First-principles data

Formula, Symmetry, System, Theory, Remark, Result
"a rearranged form of amorphous SiO2 with OH, after adsorbing 2.8 HCl per nm²", -, 1.45 nm² cell, HSE06//r2SCAN+rVV10, "a rebuilt layer, which a real surface needn't reach; one patch of a glass that a learned potential made", E_HOMO of the slab's top half (vs. vacuum level) -8.71 eV; E_LUMO − E_vac for the upper half of the slab -2.04 eV
4H-SiC, "P6_3mc, no. 186", "(Ge_Si–V_C) defect complex, 4H polytype, charge +1, spin 1/2, on the hexagonal site of Si and the quasi-cubic site of C, about Cs symmetry, nucleus: Si with 4 C at 1.87 to 1.88 Å, 3.07 Å from the atom with the most spin", hybrid DFT (HSE06), -, ∫(ρ↑ − ρ↓) dV over the atom's Voronoi cell 0.006 electrons; local s-channel spin population (PAW-sphere projection) 0.001 electrons; p-projected spin magnetization within the atom's PAW sphere 0.003 electrons